Crystal & Method & Remark & Reaction barrier measured from the adsorbed reactant [eV] \\
\hline
SiCl2OH* → SiClOH* + Cl* on the Si-terminated tetragonal MoSi2(112) surface & optB88-vdW//rev-vdW-DF2 & the same calculation in rev-vdW-DF2 missed its lab check; the saddle has no imaginary mode on a rigid slab & 0.17 \\
the reaction CHCHCHCO* → CCHCHCO* + H* on Ru(0001) & RPBE//rev-vdW-DF2 & - & 0.28 \\